DFT results

Calculations on CuAg3Zn2Si2S8 [P1] with PET-OMat-S+D3(BJ) (machine-learned potential) yield a Voigt–Reuss–Hill shear modulus of 21.91 GPa, a Hill-averaged Young's modulus of 59.69 GPa, a highest zone-center phonon frequency of the computed cell of 529.2 cm⁻¹, a Cu2ZnSiS4–Ag2ZnSiS4 mixing energy (Pmn21 endmembers as reference) of 9.891 meV atom⁻¹, a Poisson's ratio νH in the Hill approximation of 0.362 and a polycrystalline longitudinal sound velocity of 4.806 km s⁻¹.
With PBEsol+D3(BJ), we obtain for a Si dopant on a Ga site (site 1 of 2) in In3Ga2AlN6 [R3] (on 1 of 4 sublattice sites) (remark: doubtful: it includes the strain energy of another functional's geometry) a substitutional energy of -0.4 eV.
With DFT-r2SCAN, we obtain for Cr7NiMo8B8 [Cm] a density of 8.267 g/cm³, an average distance from each atom to its closest neighbor of 2.179 Å, an a of 7.550 Å, a b-axis length of 7.522 Å, a length of lattice vector c of 9.032 Å and a conventional unit cell angle β of 90.06 degrees.
Calculations on As substituting for Sb in Sc4SbTe3 [Cmmm] (1 in 4) with MACE-MPA-0 (machine-learned potential) yield a substitutional energy of -1.1 eV.
With DFT-HSE06, we obtain for Ag2SiSe3 [Cmc21] an a of 12.34 Å, a b-axis length of 7.326 Å, a length of lattice vector c of 6.658 Å, a density of 5.308 g/cm³, an average distance from each atom to its closest neighbor of 2.385 Å and a minimum distance between any two atoms of 2.232 Å.
With HSEsol, we obtain for a neutral P-on-As antisite (next to 4 In) in In3Ga3P4As2 [Pmm2] (24-atom cell) a theoretical maximum bandgap in the neighbourhood of the Fermi energy of 1.246 eV and a theoretical E_LUMO − E_HOMO of 1.246 eV.
With MS-PBEl, we obtain for CdHg3Te4 [Amm2] an atomic volume of 37 A^3/atom.
Calculations on Sb substituting for P in KAu2PSe4 [I222] (1 in 4) with GW (G0W0 from r²SCAN) yield a theoretical maximum bandgap in the neighbourhood of the Fermi energy of 1.679 eV and a theoretical E_LUMO − E_HOMO of 1.679 eV.
With DFT-r2SCAN, we obtain for Cu2InGa3Te8 [F222] a density of 5.738 g/cm³, an average distance from each atom to its closest neighbor of 2.607 Å, an a of 11.69 Å, a b-axis length of 11.69 Å, a length of lattice vector c of 12.47 Å and a mean Ga–neighbor distance (4 nearest neighbors) of 2.640 Å.
When undoped Gd2O3 (Ia-3) is measured, the band gap is 5.6 eV. Calculations on a Lu dopant on a Gd site (site 1 of 2) in bixbyite Gd2O3 (on 1 of 16 sublattice sites) with B3LYP yield a theoretical maximum bandgap in the neighbourhood of the Fermi energy of 5.439 eV, a theoretical E_LUMO − E_HOMO of 5.439 eV, a total spin magnetic moment of the cell of 105 μ_B and a maximum atom-resolved spin moment of 6.914 μ_B.
Calculations on the neutral Al vacancy (site 2 of 2) in ZnAl4O7 [C2/c] (supercell size: 48 atoms) with PBEsol+SOC yield a total spin magnetic moment of the cell of 2.998 μ_B, a maximum atom-resolved spin moment of 0.605 μ_B and a magnitude of the largest atomic orbital magnetic moment of 0.006 μ_B.
Calculations on a Ga dopant on a B site (site 4 of 5) in In2B5N7 [Cm] (on 1 of 15 sublattice sites) with PBE0-1/3 yield a theoretical maximum bandgap in the neighbourhood of the Fermi energy of 3.170 eV and a theoretical E_LUMO − E_HOMO of 3.170 eV.
With PET-OMat-S (machine-learned potential), we obtain for CsKSiH6 [F-43m] a lowest zone-centre optic mode frequency (negative when imaginary) of 74.87 cm⁻¹.
Calculations on WTiSiC3 [P3m1] with PET-OMat-S (machine-learned potential) (remark: without LO-TO splitting) yield a highest Γ-point phonon frequency of 758 cm⁻¹.
With DFT-PBEsol, we obtain for a Pb dopant on a Bi site in Ti2Bi [I4/mmm] (on 1 of 10 sublattice sites) a N(E) within ~0.4 eV of EF of 1.264 states/eV per atom.
Calculations on a Hf dopant on a Nb site in Nb2IrRh [P4/mmm] (on 1 of 16 sublattice sites) with r²SCAN+SOC yield a N(E) within ~0.4 eV of EF of 0.783 states/eV per atom.
Calculations on Cu3Au-type Pt3Sn(311) surface (thickness t = 6.0 Å) with DFT-PBEsol yield a γ_surf of 1.8 J m⁻².
With SevenNet-l3i5 (machine-learned potential), we obtain for RuCo2Ni(11-20) surface [P-6m2] (thickness t = 3.8 Å) a γ_surf of 2.2 J m⁻².
With DFT-PBEsol, we obtain for a Cd dopant on a Ga site (site 2 of 3) in Ca2PtPd3Ga4 [C222] (on 1 of 12 sublattice sites) a substitutional energy of 0.6 eV.
With DFT-r2SCAN, we obtain for a P dopant on an O site in 2H-ScCuO2 [P63/mmc] (on 1 of 16 sublattice sites) an a of 3.242 Å, a length of lattice vector c of 11.59 Å, a mean separation between the doped site and its nearest neighbour (NN) of 1.969 Å and a volume change per atom of 3.801 %.
With DFT-PBEsol, we obtain for Au2AsPO8 [C2] a B0 of 28 GPa.
Calculations on BaPtGe3(100) surface [I4mm] (thickness t = 6.8 Å) with BEEF-vdW (remark: doubtful: it includes the strain energy of another functional's geometry) yield a γ_surf of 0.7 J m⁻².
Calculations on a Pb dopant on an Al site (site 4 of 5) in In3Al5N8 [Cm] (on 1 of 10 sublattice sites) with DFT-r2SCAN (remark: doubtful: the moment doesn't fit the electron count, so bands are partly filled on this k-mesh) yield a total spin magnetic moment of the cell of 0.889 μ_B and a maximum atom-resolved spin moment of 0.214 μ_B.
With DFT-PBEsol, we obtain for ZrCoNiSn(110) surface [F-43m] (thickness t = 6.6 Å) a γ_surf of 1.6 J m⁻².